{"compound": "transition state of the gas-phase reaction WF6 + cyclo[NHSiH2NHSiH2] → W(cyclo[NSiH2NHSiH2])F5 + HF", "system": "singlet path; second reactant: a molecular model of a silazane ring of two Si; surface modeled: silicon nitride", "method": "ωB97X-D3(BJ)", "bond-breaking W···F distance [Å]": 2.36, "bond order (Mayer) of the W–F bond undergoing cleavage": 0.33, "bond-breaking H···N distance [Å]": 1.46, "bond order (Mayer) of the H–N bond undergoing cleavage": 0.23, "W-N distance (forming bond) [Å]": 2.02, "Mayer bond index for the forming W-N bond": 0.92}